Simulation summary

HISS + transition-state theory with r2SCAN prefactors gives an interstitial N2 molecule in 5:1:6 amorphous In-Ga-Zn oxide (ratio In:Ga:Zn) (averaged over sites lining the voids) (remark: a learned potential made the glass; not checked against measurements; a lower hop is often missed; one hop doesn't show how mobile it is) a log₁₀(k/s⁻¹) of the lowest-barrier N2 migration hop at 100 °C, q = 0 of -11.3, a log₁₀(k/s⁻¹) of the lowest-barrier N2 migration hop at 250 °C, q = 0 of -4.3 and a log₁₀(k/s⁻¹) of the lowest-barrier N2 migration hop at 400 °C, q = 0 of -0.4. DD-PBE0 + transition-state theory with r2SCAN prefactors predicts that chlorine interstitial defect in a-In-Ga-O, In/Ga = 1/1 (site-averaged) (remark: a learned potential made the glass; not checked against measurements; a lower hop is often missed; one hop doesn't show how mobile it is) has a lg of the lowest-barrier Cl migration-hop rate in s⁻¹, charge -1, at 100 °C of -5.8, a lg of the lowest-barrier Cl migration-hop rate in s⁻¹, charge -1, at 250 °C of -0.4 and a lg of the lowest-barrier Cl migration-hop rate in s⁻¹, charge -1, at 400 °C of 2.6. HSE06 + transition-state theory with r2SCAN prefactors gives interstitial hydrogen in amorphous indium gallium zinc oxide (In:Ga:Zn = 2:1:3) (site-averaged) (remark: a learned potential made the glass; not checked against measurements; only 11 of 28 sites gave a value; in r2SCAN it would probably ionise first at some sites; a larger cell would probably lower r2SCAN's barrier at most sites) a log10 hopping rate [s⁻¹], metal-bound H to OH, lowest-Ea hop, charge state -1, 100 °C of 0.5. HSE06 (relaxed in HSE06) + transition-state theory with r2SCAN prefactors predicts that interstitial oxygen in amorphous indium gallium zinc oxide (In:Ga:Zn = 2:1:2) (site-averaged) (remark: a learned potential made the glass; not checked against measurements; it may sooner change its charge at some sites; a lower hop is often missed) has a log10 k_hop for the excess oxide ion by its lowest-barrier hop, k in s⁻¹, q = -2, 100 °C of 4.7, a log10 k_hop for the excess oxide ion by its lowest-barrier hop, k in s⁻¹, q = -2, 250 °C of 7.0 and a log10 k_hop for the excess oxide ion by its lowest-barrier hop, k in s⁻¹, q = -2, 400 °C of 8.3. DD-PBE0 + transition-state theory with r2SCAN prefactors predicts that single hydrogen atom at an oxygen vacancy site in amorphous In-Ga-Zn oxide, cation ratio In:Ga:Zn = 3:1:2 (site-averaged) (remark: a learned potential made the glass; not checked against measurements; in r2SCAN it would probably ionise first at some sites) has a log10 of the hop rate (s⁻¹) for the lowest-barrier H jump between metal atoms, charge state +1, 100 °C of -8.0, a log10 of the hop rate (s⁻¹) for the lowest-barrier H jump between metal atoms, charge state +1, 250 °C of -2.1 and a log10 of the hop rate (s⁻¹) for the lowest-barrier H jump between metal atoms, charge state +1, 400 °C of 1.2. DD-PBE0 + transition-state theory with r2SCAN prefactors predicts that chlorine interstitial defect in a-Ga-Zn-O, Ga/Zn = 1/2 (site-averaged) (remark: a learned potential made the glass; not checked against measurements; a lower hop is often missed; one hop doesn't show how mobile it is) has a lg of the lowest-barrier Cl migration-hop rate in s⁻¹, charge -1, at 100 °C of 0.7, a lg of the lowest-barrier Cl migration-hop rate in s⁻¹, charge -1, at 250 °C of 4.1 and a lg of the lowest-barrier Cl migration-hop rate in s⁻¹, charge -1, at 400 °C of 6.0. HSE06 + transition-state theory with r2SCAN prefactors gives oxygen interstitial defect in a-In-Zn-O, In/Zn = 1/3 (site-averaged) (remark: a learned potential made the glass; not checked against measurements; it may sooner change its charge at most sites; a lower hop is often missed) a log10 of the per-second rate at which the O–O bond moves to another pair of O by its lowest-barrier path, charge state 0, at 100 °C of -6.2, a log10 of the per-second rate at which the O–O bond moves to another pair of O by its lowest-barrier path, charge state 0, at 250 °C of -0.7 and a log10 of the per-second rate at which the O–O bond moves to another pair of O by its lowest-barrier path, charge state 0, at 400 °C of 2.4. DD-PBE0 + transition-state theory with r2SCAN prefactors gives oxygen vacancy (V_O) in amorphous indium aluminum oxide with In:Al = 2:1 (site-averaged) (remark: a learned potential made the glass; not checked against measurements; leaves out hops that are too fast for the theory, which lowers the mean) a log10 of the vacancy jump rate in Hz at 400 °C, lowest-barrier jump, charge state +2 of 8.5.